compound  system  theory  remark  a_iso(¹¹⁵In) [MHz]  smallest-magnitude principal value of the ¹¹⁵In hyperfine tensor [MHz]  ¹¹⁵In hyperfine coupling tensor principal component (intermediate in magnitude) [MHz]  principal hyperfine parameter Aii of ¹¹⁵In (largest in magnitude) [MHz]
underdense amorphous InGaZnO4 of density 5.53 g/cm³  In atom (neighbours O at 2.08, 2.12, 2.13, 2.15 and 2.25 Å; nearest metal Zn at 2.95 Å; 6.61 Å from the defect) at an O vacancy holding one H (charge 0; as H on metal; the missing O was bonded to 1 In, 1 Ga and 1 Zn; nearest metals Zn at 1.8 Å, In at 2.4 Å, Ga at 2.8 Å, In at 3.2 Å and Zn at 3.4 Å)  HSE06 on r2SCAN geometries  not checked against measurements; a learned potential made the glass; it may ionize in a larger cell; this method's Ga and In couplings were 30 to 70% too small in two measured radicals; the isotropic part lacks core polarization; this form is never the stable one in HSE06  36.6  36.4  36.5  37.0